Computed values

ZnPdF6 (R-3), at 600 K by r²SCAN -> lattice thermal conductivity (a) 3.0 W/(m K), lattice thermal conductivity (b) 3.0 W/(m K), lattice thermal conductivity (c) 4.2 W/(m K)
CaFe3O(PO4)3 (No. 11), at T = 600 K by r²SCAN+U -> lattice thermal conductivity 1.7 W/(m K), isotopically pure lattice thermal conductivity 1.7 W/(m K), lattice thermal conductivity in 100 nm grains 1.5 W/(m K), lattice thermal diffusivity 0.55 mm²/s, isochoric heat capacity 3.01 MJ/(m³ K), heat capacity weighted anharmonic linewidth percent of frequency 6.0
Cd3TeS2 (No. 43), at T = 300 K by r²SCAN+rVV10 -> lattice thermal conductivity (a) 2.6 W/(m K), lattice thermal conductivity (b) 2.4 W/(m K), lattice thermal conductivity (c) 2.8 W/(m K)
Cu2InGaO4 (No. 164), at T = 300 K by r²SCAN -> lattice thermal conductivity (a) 10 W/(m K), lattice thermal conductivity (b) 10 W/(m K), lattice thermal conductivity (c) 22 W/(m K)
BaAlF5 (No. 19), at T = 300 K by r²SCAN -> lattice thermal conductivity 1.6 W/(m K), isotopically pure lattice thermal conductivity 1.6 W/(m K), lattice thermal conductivity in 100 nm grains 1.4 W/(m K), lattice thermal diffusivity 0.64 mm²/s, isochoric heat capacity 2.52 MJ/(m³ K), heat capacity weighted anharmonic linewidth percent of frequency 2.9
SrCu2O4 (I41/a), at 600 K by r²SCAN -> lattice thermal conductivity (a) 6.6 W/(m K), lattice thermal conductivity (b) 6.6 W/(m K), lattice thermal conductivity (c) 7.3 W/(m K)
YO2 (P-1), at 300 K by r²SCAN -> lattice thermal conductivity (a) 6.5 W/(m K), lattice thermal conductivity (b) 5.3 W/(m K), lattice thermal conductivity (c) 5.4 W/(m K)
Ba2YGaTe5 (Cmc21), at 300 K by r²SCAN+rVV10 -> lattice thermal conductivity (a) 2.6 W/(m K), lattice thermal conductivity (b) 0.64 W/(m K), lattice thermal conductivity (c) 0.92 W/(m K)
Ba3Se2S (No. 15), at T = 600 K by r²SCAN+rVV10 -> lattice thermal conductivity (a) 2.4 W/(m K), lattice thermal conductivity (b) 2.3 W/(m K), lattice thermal conductivity (c) 2.5 W/(m K)
half-Heusler ThNiSn, at T = 300 K by r²SCAN -> lattice thermal conductivity 6.6 W/(m K), isotopically pure lattice thermal conductivity 6.7 W/(m K), lattice thermal conductivity in 100 nm grains 4.7 W/(m K), lattice thermal diffusivity 3.8 mm²/s, isochoric heat capacity 1.71 MJ/(m³ K), heat capacity weighted anharmonic linewidth percent of frequency 1.2
BaInIO6 (P312), at 300 K by r²SCAN -> lattice thermal conductivity 4.2 W/(m K), isotopically pure lattice thermal conductivity 4.2 W/(m K), lattice thermal conductivity in 100 nm grains 3.1 W/(m K), lattice thermal diffusivity 2.1 mm²/s, isochoric heat capacity 1.95 MJ/(m³ K), heat capacity weighted anharmonic linewidth percent of frequency 1.5
BeS (P63mc), at 600 K by r²SCAN -> lattice thermal conductivity 45 W/(m K), isotopically pure lattice thermal conductivity 46 W/(m K), lattice thermal conductivity in 100 nm grains 26 W/(m K), lattice thermal diffusivity 17 mm²/s, isochoric heat capacity 2.63 MJ/(m³ K), heat capacity weighted anharmonic linewidth percent of frequency 0.91
ZnFeAlO4 (Imma), at 300 K by r²SCAN+U -> lattice thermal conductivity (a) 22 W/(m K), lattice thermal conductivity (b) 22 W/(m K), lattice thermal conductivity (c) 22 W/(m K)
BaAu2SiSe3S (No. 1), at T = 300 K by r²SCAN+rVV10 -> lattice thermal conductivity (a) 1.6 W/(m K), lattice thermal conductivity (b) 0.92 W/(m K), lattice thermal conductivity (c) 0.97 W/(m K)
PtSnS4 (No. 10), at T = 600 K by r²SCAN+rVV10 -> lattice thermal conductivity (a) 17 W/(m K), lattice thermal conductivity (b) 19 W/(m K), lattice thermal conductivity (c) 1.1 W/(m K)
ScAl2CON (No. 166), at T = 600 K by r²SCAN -> lattice thermal conductivity (a) 15 W/(m K), lattice thermal conductivity (b) 15 W/(m K), lattice thermal conductivity (c) 9.6 W/(m K)
Tb(SeO3)Cl (Pnma), at 300 K by r²SCAN -> lattice thermal conductivity 2.1 W/(m K), isotopically pure lattice thermal conductivity 2.1 W/(m K), lattice thermal conductivity in 100 nm grains 1.7 W/(m K), lattice thermal diffusivity 1.1 mm²/s, isochoric heat capacity 1.79 MJ/(m³ K), heat capacity weighted anharmonic linewidth percent of frequency 3.1
Cs2HgSe2 (No. 55), at T = 300 K by r²SCAN+rVV10 -> lattice thermal conductivity (a) 0.51 W/(m K), lattice thermal conductivity (b) 0.47 W/(m K), lattice thermal conductivity (c) 0.54 W/(m K)
alpha-V2O5 (Pmmn), at 300 K by r²SCAN+rVV10 -> lattice thermal conductivity 7.0 W/(m K), isotopically pure lattice thermal conductivity 7.0 W/(m K), lattice thermal conductivity in 100 nm grains 5.2 W/(m K), lattice thermal diffusivity 2.9 mm²/s, isochoric heat capacity 2.39 MJ/(m³ K), heat capacity weighted anharmonic linewidth percent of frequency 2.4; vs experiment: thermal conductivity 4.4 W/(m K) (298 K)
BaSr2CaSb2O (I4mm), at 300 K by r²SCAN+rVV10 -> lattice thermal conductivity 2.2 W/(m K), isotopically pure lattice thermal conductivity 2.2 W/(m K), lattice thermal conductivity in 100 nm grains 1.6 W/(m K), lattice thermal diffusivity 1.7 mm²/s, isochoric heat capacity 1.28 MJ/(m³ K), heat capacity weighted anharmonic linewidth percent of frequency 2.0
CsVS2 (No. 15), at T = 600 K by r²SCAN+rVV10 -> lattice thermal conductivity (a) 0.76 W/(m K), lattice thermal conductivity (b) 0.39 W/(m K), lattice thermal conductivity (c) 2.4 W/(m K)
Ba2Cd(BO3)2 (No. 12), at T = 600 K by r²SCAN -> lattice thermal conductivity (a) 1.4 W/(m K), lattice thermal conductivity (b) 1.5 W/(m K), lattice thermal conductivity (c) 1.1 W/(m K)
AgAlSiO4 (No. 82), at T = 600 K by r²SCAN -> lattice thermal conductivity 2.3 W/(m K), isotopically pure lattice thermal conductivity 2.3 W/(m K), lattice thermal conductivity in 100 nm grains 2.0 W/(m K), lattice thermal diffusivity 0.84 mm²/s, isochoric heat capacity 2.68 MJ/(m³ K), heat capacity weighted anharmonic linewidth percent of frequency 5.7
BaNb8O14 (No. 55), at T = 300 K by r²SCAN -> lattice thermal conductivity 6.5 W/(m K), isotopically pure lattice thermal conductivity 6.6 W/(m K), lattice thermal conductivity in 100 nm grains 3.8 W/(m K), lattice thermal diffusivity 2.5 mm²/s, isochoric heat capacity 2.59 MJ/(m³ K), heat capacity weighted anharmonic linewidth percent of frequency 1.3
BaSrV4N8 (No. 162), at T = 600 K by r²SCAN -> lattice thermal conductivity (a) 3.7 W/(m K), lattice thermal conductivity (b) 3.7 W/(m K), lattice thermal conductivity (c) 1.6 W/(m K)
distorted infinite-layer CaFeO2, at T = 300 K by r²SCAN+U -> lattice thermal conductivity (a) 9.9 W/(m K), lattice thermal conductivity (b) 9.9 W/(m K), lattice thermal conductivity (c) 6.2 W/(m K)
FeB-type HfSi (No. 62), at T = 600 K by r²SCAN (remark: metallic, and in good metals electrons carry most of the heat; by r2SCAN, their part is 41 W/(m K) at 300 K; the lattice part leaves out scattering by electrons, so may be too high) -> lattice thermal conductivity (a) 16 W/(m K), lattice thermal conductivity (b) 20 W/(m K), lattice thermal conductivity (c) 16 W/(m K)
CuRhSnS4 (Imma), at 300 K by r²SCAN -> lattice thermal conductivity 7.5 W/(m K), isotopically pure lattice thermal conductivity 7.6 W/(m K), lattice thermal conductivity in 100 nm grains 3.6 W/(m K), lattice thermal diffusivity 3.8 mm²/s, isochoric heat capacity 1.98 MJ/(m³ K), heat capacity weighted anharmonic linewidth percent of frequency 1.3
Hg2WO4 (No. 15), at T = 600 K by r²SCAN+rVV10 -> lattice thermal conductivity 1.2 W/(m K), isotopically pure lattice thermal conductivity 1.2 W/(m K), lattice thermal conductivity in 100 nm grains 1.1 W/(m K), lattice thermal diffusivity 0.50 mm²/s, isochoric heat capacity 2.42 MJ/(m³ K), heat capacity weighted anharmonic linewidth percent of frequency 6.5
Sr2Cu(PO4)2 (C2/m), at 600 K by r²SCAN -> lattice thermal conductivity 1.6 W/(m K), isotopically pure lattice thermal conductivity 1.6 W/(m K), lattice thermal conductivity in 100 nm grains 1.5 W/(m K), lattice thermal diffusivity 0.63 mm²/s, isochoric heat capacity 2.57 MJ/(m³ K), heat capacity weighted anharmonic linewidth percent of frequency 5.8
MnSn2(BO3)2 (No. 12), at T = 600 K by r²SCAN+U+rVV10 -> lattice thermal conductivity 1.7 W/(m K), isotopically pure lattice thermal conductivity 1.7 W/(m K), lattice thermal conductivity in 100 nm grains 1.5 W/(m K), lattice thermal diffusivity 0.63 mm²/s, isochoric heat capacity 2.75 MJ/(m³ K), heat capacity weighted anharmonic linewidth percent of frequency 6.0
chalcopyrite BeGeN2, at T = 600 K by r²SCAN -> lattice thermal conductivity (a) 29 W/(m K), lattice thermal conductivity (b) 29 W/(m K), lattice thermal conductivity (c) 34 W/(m K)